Calculated properties

| Crystal | Symmetry | System | Theory | Result |
|---|---|---|---|---|
| C15 Pt2Ho | - | (111) facet, terminated by a half layer of Pt, with Ho beneath | r2SCAN | outer atoms move out from slab middle (Pt) -0.06 Å |
| cubic AgTe3 | Im-3m | (110) facet, terminated by a half layer of Te, with AgTe beneath | r2SCAN+rVV10 | outer atoms move out from slab middle (Te) -0.18 Å |
| cubic Pd3LaS4 | Pm-3n | (100) facet, terminated by a half layer of LaPd2, with PdS4 beneath | r2SCAN | outer atoms move out from slab middle (La) -0.34 Å; outer atoms move out from slab middle (Pd) -1.23 Å |
| BaAl2Ge2 | Pnma | (100) surface, ending in half a plane of Ba over Ge | r2SCAN | outer atoms move out from slab middle (Ba) -0.31 Å |
| columbite-type V2NiO6 | - | (010) facet, terminated by 2 O, with 4 O beneath | r2SCAN+U | outer atoms move out from slab middle (O) 0.74 Å |
| Bi | C2/m | (001) surface, ending in Bi over Bi | r2SCAN+rVV10 | outer atoms move out from slab middle (Bi) -0.01 Å |
| In4Se3 | Pnnm | (010) surface, ending in InSe over In and Se | r2SCAN+rVV10 | outer atoms move out from slab middle (Se) -0.08 Å; outer atoms move out from slab middle (In) -0.40 Å |
| cubic Al4Sb3As | P-43m | (100) facet, terminated by a half layer of Sb, with 2 Al beneath | r2SCAN+rVV10 | outer atoms move out from slab middle (Sb) 0.08 Å |